DFT results

| compound | case | theory | remark | electron affinity [eV] |
|---|---|---|---|---|
| W4S3O5 | neutral V_O (site 3 of 4) in a sheet, calculated in a cell of 36 atoms | LDA | doubtful | 4.58 |